First-principles data

| Formula | Functional | Mo-H distance in the transition state (breaking bond) [Å] | Magnitude of the transition state's imaginary frequency (rigid slab) [cm-1] | Net Bader charge on the adsorbate in the transition state [e] | Zero-point correction to the forward barrier [eV] |
|---|---|---|---|---|---|
| reaction MoH(Cp)* → Mo(Cp)* + H* on Si-terminated Mo5Si3(110) | rev-vdW-DF2 | 2.15 | 413 | -0.01 | -0.06 |